Simulation summary

SiO2(101) (α-cristobalite, 4.9 Cl/nm²), etch step (*O)3SiCl + HF(g) → (*O)3SiF + HCl(g) (HF replacing Cl), 1.63 nm² supercell by HSE06-D3(BJ)//r²SCAN+rVV10 => computed gap of the thin slab with its surface states (before the step) 7.76 eV, highest occupied level of the slab (before the step, relative to vacuum) -9.28 eV, lowest unoccupied level of the slab (before the step, relative to vacuum) -1.51 eV, computed gap of the thin slab with its surface states (at the transition state) 7.52 eV, computed gap of the thin slab with its surface states (after the step, with any gaseous product gone) 7.76 eV, highest occupied level of the slab (after the step, with any gaseous product gone, relative to vacuum) -9.33 eV
(111)-oriented silicon in which every top surface atom carries one H atom, etch step (*Si)GeF3 + H2O(g) → *SiH + GeF3(OH)(g) (H2O breaking the last Ge-Si back bond), 1.15 nm² supercell by HSE06-D3(BJ)//r²SCAN+rVV10 (remark: its k-points omit Γ, so the gap may be too wide) => computed gap of the thin slab with its surface states (before the step) 1.85 eV, highest occupied level of the slab (before the step, relative to vacuum) -6.23 eV, lowest unoccupied level of the slab (before the step, relative to vacuum) -4.38 eV, computed gap of the thin slab with its surface states (at the transition state) 1.86 eV, computed gap of the thin slab with its surface states (after the step, with any gaseous product gone) 1.85 eV, highest occupied level of the slab (after the step, with any gaseous product gone, relative to vacuum) -5.27 eV
β-phase Si3N4 (0001) surface functionalized with NH2 at 6.0 groups/nm² and NH at 6.0 groups/nm², etch step (*N)2(*NH)Si(SH) + HF(g) → (*N)2SiF(SH) + *NH2 (HF breaking the Si-N back bond (to *NH)), 1.50 nm² supercell by HSE06-D3(BJ)//r²SCAN+rVV10 => computed gap of the thin slab with its surface states (before the step) 4.36 eV, highest occupied level of the slab (before the step, relative to vacuum) -5.16 eV, lowest unoccupied level of the slab (before the step, relative to vacuum) -0.80 eV, computed gap of the thin slab with its surface states (with the products adsorbed) 4.48 eV
Ge(100)-(2×1), with one H on each dimer atom, etch step (*Ge)GeF3 + H2O(g) → *GeH + GeF3(OH)(g) (H2O breaking the last Ge-Ge back bond; once the site has reacted with 2 HF), 1.28 nm² cell by HSE06-D3(BJ)//r²SCAN+rVV10 (remark: its k-points omit Γ, so the gap may be too wide) => computed gap of the thin slab with its surface states (before the step) 1.85 eV, highest occupied level of the slab (before the step, relative to vacuum) -5.67 eV, lowest unoccupied level of the slab (before the step, relative to vacuum) -3.82 eV, computed gap of the thin slab with its surface states (at the transition state) 1.84 eV